Calculations on the aqueous cleavage of the Si-O bond of Si(OSi(OH)3)2F-OSi(OH)3 (a cluster model of SiO2) by acid hydrolysis with H3O⁺ (3 further explicit waters, etchant at 1 mol/L, associative path) with ωB97M-V/SMD//B3LYP-D4 (remark: this method missed its lab check; probably too high, as the hydronium must stay beside the bond) yield a Gibbs energy of the reactant complex relative to the separated reactants (25 °C) of 27.0 kJ/mol, a Gibbs energy of the first transition state relative to the separated reactants (Si-O forms, 25 °C) of 78.9 kJ/mol, a Gibbs energy of the first intermediate relative to the separated reactants (adduct, 25 °C) of 77.6 kJ/mol, a Gibbs energy of the second intermediate relative to the separated reactants (adduct, 25 °C) of 93.5 kJ/mol and a Gibbs energy of the product complex relative to the separated reactants (25 °C) of 52.1 kJ/mol.
With rev-vdW-DF2//r²SCAN+rVV10, we obtain for HfBr$_{4}$/a-Al$_{2}$O$_{3}$ with 7.2 surface OH groups per nm² (molecularly adsorbed at 0.90 per nm²) (remark: not checked against measurements; one small patch, and a learned potential made the glass; the surface is metastable, as it has a lower form; a bond of the surface opens) an adsorption energy (negative if bound) of -2.01 eV.
With r²SCAN+rVV10//rev-vdW-DF2, we obtain for CH3N(CH)CH3 adsorbed on Ni-terminated δ-Ni2Si(100) (axes b < a < c) (remark: the same calculation in rev-vdW-DF2 missed its lab check) a formation energy (against CH4(g), NH3(g) and H2(g)) of 2.94 eV.
With transition-state theory on optB88-vdW//r²SCAN+rVV10, we obtain for the reaction Mo(PhEt)2 → C16H19Mo* + H* (by C-H scission; Mo(PhEt)2 = bis(ethylbenzene)molybdenum) at a full inhibitor layer of butanal (bound by butanal → C4H7O* + ½ H2; 4.0 per nm²), less one molecule per cell, on bare W(110) surface (surface cell area 1.48 nm², p = 10 Pa) (remark: not checked against measurements; with estimated vibrations) a Arrhenius activation energy of the reaction from the adsorbed state (250 °C) of 0.38 eV, a log10 of the rate constant of the reaction from the adsorbed state in s⁻¹ (250 °C) of 7.9, a log10 of the reverse rate constant in s⁻¹ (250 °C) of 4.8 and a log10 of the reaction probability per collision (250 °C) of -0.1.
Calculations on an unsupported 5-cation-layer (111) slab cleaved from ferroelectric o-ZrO$_{2}$ (Pca21) (polar c axis, +3% in-plane biaxial strain, unpassivated) with one-shot HSE06 on r²SCAN+rVV10 orbitals and geometries (remark: this method missed its lab check; the k-mesh can miss a band edge) yield an ionisation energy (from the bulk band edge, polarization's positive face) of 7.54 eV and an ionisation energy (from the bulk band edge, polarization's negative face) of 7.91 eV.
Calculations on the gas-phase dissociation Sb(SH)2 → Sb(SH) + SH with CCSD(T)//ωB97X-D3(BJ) (remark: not checked against measurements) yield a bond dissociation energy at 0 K of 2.38 eV.
Calculations on a free pair of neutral iron and xenon atoms (lowest-energy state found, zero impact parameter, as a function of c.m. collision energy) with scalar-relativistic PBE0 (remark: not checked against measurements) yield a distance of closest approach (at 1 eV) of 2.373 Å, a distance of closest approach (at 3 eV) of 2.033 Å, a distance of closest approach (at 10 eV) of 1.698 Å, a distance of closest approach (at 30 eV) of 1.411 Å, a distance of closest approach (at 100 eV) of 1.112 Å and a distance of closest approach (at 300 eV) of 0.869 Å.
Calculations on slip by 1/2[1-10] on (111) in GaAs [F$\bar{4}$3m] (slip between the closely spaced atomic planes (glide set)) with r2SCAN (remark: not checked against measurements) yield a unstable stacking fault energy (relaxed only along the normal) of 3580 mJ/m², a fraction of the slip at the energy's maximum (relaxed only along the normal) of 0.5 and a greatest restoring stress (relaxed only along the normal) of 34.70 GPa.
With HSE06, we obtain for F on O's site next to Mg on Si's site in α-quartz SiO2 [P3221] (charge 0, spin 1/2, about C1 symmetry, nucleus: Si with 4 O at 1.59 to 1.67 Å, 1.67 Å from the atom with the most spin) (remark: HSE06, which gave the structure, may spread the hole too far; the isotropic part lacks core polarization) a principal ²⁹Si hyperfine value (smallest in size) of 31.4 MHz, a principal ²⁹Si hyperfine value (middle in size) of 33.4 MHz and a principal ²⁹Si hyperfine value (largest in size) of 34.3 MHz.
Calculations on the dissociation of adsorbed AlHI into adsorbed AlI and H on the Al/Ir-terminated IrAl(110) surface with harmonic transition-state theory on RPBE//rev-vdW-DF2 (remark: a bond is so stretched that an adsorbate may be little more than its pieces) yield a log10 of the forward rate constant in s⁻¹ (200 °C) of 12.1, a log10 of the forward rate constant in s⁻¹ (300 °C) of 12.3 and a log10 of the forward rate constant in s⁻¹ (400 °C) of 12.4.
With r²SCAN ΔSCF on r²SCAN+rVV10 geometries, we obtain for a Ti atom (bonded to 4 N, and to 2 Si of the surface) of intact adsorbed Ti(NMe2)4 on bare Si(100), with buckled dimers (p(2×2)) (coverage 0.85 per nm²) (remark: not checked against measurements; partly dissociated, with a bond stretched by over 18%; less sure for a transition metal in a compound) an initial-state part of the Ti 2p3/2 shift (relative to Ti bonded to 4 N in gaseous Ti(NMe2)4) of 2.88 eV.
With r²SCAN with semicore states, we obtain for an O atom (bonded to 3 In at 2.03 to 2.13 Å) in amorphous indium gallium zinc oxide with an atomic ratio of In:Ga:Zn = 1:1:2 (non-defective cell, melt-quench realization 1) (remark: such values missed their lab check; a learned potential made the glass) a quadrupole coupling C_Q of ¹⁷O of 5.80 MHz.
With HSE06, we obtain for a Ga DB (As_2O back-bonded) near Al$_{2}$O$_{3}$/In$_{0.5}$Ga$_{0.5}$As(001) with cation termination (0.5 Å into the In0.5Ga0.5As from interface 2, the lower cation-terminated (001) face of In0.5Ga0.5As against Al2O3, total charge 0, reaction: Ga-H → bare Ga + H in a nearby bond) (remark: one path at one site in one model; the bonds that change differ from those named; the products have a lower arrangement; not checked against measurements) a reverse barrier of 0.31 eV and a reaction energy (final less initial state) of 0.85 eV.
With r2SCAN, we obtain for hcp Ru (10$\bar{1}$9)[1$\bar{2}$10] symmetric tilt grain boundary (remark: not checked against measurements; the cut leaves faces that lie above the crystal's plain ones) a work of separation of 4.75 J/m².
Calculations on the aqueous cleavage of the Si-Sn bond of SiH3-SnH3 (a cluster model of SiGeSn) by OH⁻ (3 further explicit waters, etchant at 1 mol/L, associative path) with ωB97M-V/SMD//B3LYP-D4 (remark: this method missed its lab check) yield a Gibbs energy barrier at 25 °C (largest rise from the reactants or any minimum reached first) of 52.7 kJ/mol, a log10 of the Eyring rate per bond in s⁻¹ (25 °C, 1 mol/L of etchant) of 3.6 and a log10 of the second-order Eyring rate constant per bond in L mol⁻¹ s⁻¹ (25 °C, dilute limit) of 3.6.
Calculations on carbon incorporated on the oxygen sublattice (C$_{\mathrm{O}}$) in hexagonal La$_{2}$O$_{3}$ (ground-state configuration in each charge state) with r2SCAN (remark: not checked against measurements) yield a transition level above valence band (-1/-2) of 2.95 eV, a pressure coefficient of the transition level's height above the valence band (-1/-2) of 20 meV/GPa and a pressure coefficient of the transition level's depth below the conduction band (-1/-2) of -18 meV/GPa.
With rev-vdW-DF2//r²SCAN+rVV10, we obtain for the reaction Al* + 3 F* + CH3OH(g) → Al vacancy + AlF2(OCH3)(g) + HF(g) at a top Al atom (originally bonded to 4 F and 2 O) on a-AlOF (reconstructed surface, 1.39 nm² cell) (remark: r2SCAN+rVV10 missed its lab check on which materials etch; one site of one small amorphous model) an overall reaction energy per atom removed of 5.13 eV.
With HSE06, we obtain for tetragonal (P42/nmc) Hf0.5Zr0.5O2 with Se on 3.12% of the anion sites (σ = 0, single SQS configuration, Hf$_{16}$Zr$_{16}$O$_{62}$Se$_{2}$) (remark: not checked against measurements; the tetragonal cell is distorted, and is tetragonal only on average) a calculated band gap (counting any defect levels) of 3.73 eV.
Calculations on the gas-phase ion-pair formation e⁻ + ZrF4(NHMe2) → ZrF4⁻ + HNMe2⁺ + e⁻ with B2GP-PLYP-D3(BJ)//ωB97X-D3(BJ) (remark: not checked against measurements) yield a thermochemical threshold energy at 0 K of 8.83 eV.
Calculations on the reaction 3 [MoF5]2(g) → Mo(s) + 5 MoF6(g) with CCSD(T) with measured sublimation enthalpies yield a reaction enthalpy at 298 K of 2.92 eV.
With r2SCAN, we obtain for interstitial sodium (Na$_{\mathrm{i}}$) in Ti$_{5}$Si$_{3}$ [P6$_{3}$/mcm] a magnetic moment of Na of 0.0 μB, a relaxation volume of 17.6 Å³, a shortest Na-Ti distance of 2.55 Å and a shortest Na-Si distance of 3.14 Å.
Calculations on the gas-phase reaction BMe2(SMe) → BMe2 + SMe with ωB97M-V//PBE0-D3(BJ) (remark: not checked against measurements) yield a bond dissociation enthalpy at 298 K of 448.0 kJ/mol, a Gibbs energy of reaction at 298 K and 1 bar of 396 kJ/mol, a Gibbs energy of reaction at 500 K and 1 bar of 359 kJ/mol and a Gibbs energy of reaction at 700 K and 1 bar of 323 kJ/mol.
Calculations on Al(CH3CH(CH2)CH3)2(CH3) adsorbed on Al-terminated γ-TiAl(110) with r²SCAN+rVV10//rev-vdW-DF2 (remark: the same calculation in rev-vdW-DF2 missed its lab check on binding energies; the slab's lower magnetic state isn't used) yield a harmonic free energy of adsorption at 10 Pa (200 °C) of 0.17 eV, a harmonic free energy of adsorption at 10 Pa (300 °C) of 0.49 eV and a harmonic free energy of adsorption at 10 Pa (400 °C) of 0.81 eV.
Calculations on the gas-phase reaction Ru(EtCp)Et(CO)2 + NH3 → Ru(EtCp)(NH2)(CO)2 + C2H6 with transition-state theory on r²SCAN-D4//PBE0-D3(BJ) (remark: not checked against measurements; the barrier from the reactants' complex may be much higher) yield a log10 of the rate per molecule in s⁻¹ under 100 Pa of the co-reactant (200 °C) of -20.0, a log10 of the rate per molecule in s⁻¹ under 100 Pa of the co-reactant (300 °C) of -16.0 and a log10 of the rate per molecule in s⁻¹ under 100 Pa of the co-reactant (400 °C) of -13.2.